Nb$_{5}$C$_{2}$ in C2/c
functional: r²SCAN
ε$_{2}$^inter(3 eV): 17
ε$_{2}$^inter(5 eV): 12

BaAu2GaGe in P4/nmm
functional: r²SCAN
ε$_{2}$^inter(3 eV): 7.0
ε$_{2}$^inter(5 eV): 6.7

Mo$_{2}$V in Cmcm
functional: r²SCAN
ε$_{2}$^inter(3 eV): 23
ε$_{2}$^inter(5 eV): 15

Sc4PdZnGa2 in R-3m
functional: r²SCAN
ε$_{2}$^inter(0.5 eV): 72
ε$_{2}$^inter(0.75 eV): 32
ε$_{2}$^inter(1 eV): 18
ε$_{2}$^inter(1.25 eV): 18
ε$_{2}$^inter(1.5 eV): 18
ε$_{2}$^inter(2 eV): 16

AgPd$_{2}$Mg$_{2}$Sc$_{5}$ in P4/mbm
functional: r²SCAN
ε$_{2}$^inter(3 eV): 7.5
ε$_{2}$^inter(5 eV): 9.5

Ti6IrCu in I4/mmm
functional: r²SCAN
ε$_{2}$^inter(0.5 eV): 89
ε$_{2}$^inter(0.75 eV): 65
ε$_{2}$^inter(1 eV): 50
ε$_{2}$^inter(1.25 eV): 41
ε$_{2}$^inter(1.5 eV): 32
ε$_{2}$^inter(2 eV): 23

IrTi$_{3}$ in Fm$\bar{3}$m
functional: r²SCAN
ε$_{2}$^inter(0.5 eV): 52
ε$_{2}$^inter(0.75 eV): 49
ε$_{2}$^inter(1 eV): 38
ε$_{2}$^inter(1.25 eV): 42
ε$_{2}$^inter(1.5 eV): 32
ε$_{2}$^inter(2 eV): 26

CoYC$_{2}$ in Amm2
functional: r²SCAN
ε$_{2}$^inter(3 eV): 11
ε$_{2}$^inter(5 eV): 6.3

GdScZn4 in P6/mmm
functional: r²SCAN
ε$_{2}$^inter(3 eV): 7.4
ε$_{2}$^inter(5 eV): 9.9

Co$_{5}$Fe$_{3}$ in Cmmm
functional: r²SCAN
ε$_{2}$^inter(0.5 eV): 28
ε$_{2}$^inter(0.75 eV): 13
ε$_{2}$^inter(1 eV): 11
ε$_{2}$^inter(1.25 eV): 10
ε$_{2}$^inter(1.5 eV): 14
ε$_{2}$^inter(2 eV): 17

Cu$_{4}$Y$_{5}$La in P4/mmm
functional: r²SCAN
ε$_{2}$^inter(0.5 eV): 73
ε$_{2}$^inter(0.75 eV): 57
ε$_{2}$^inter(1 eV): 35
ε$_{2}$^inter(1.25 eV): 22
ε$_{2}$^inter(1.5 eV): 16
ε$_{2}$^inter(2 eV): 11

AlCuMg in Fmmm
functional: r²SCAN
ε$_{2}$^inter(0.5 eV): 67
ε$_{2}$^inter(0.75 eV): 74
ε$_{2}$^inter(1 eV): 50
ε$_{2}$^inter(1.25 eV): 38
ε$_{2}$^inter(1.5 eV): 31
ε$_{2}$^inter(2 eV): 29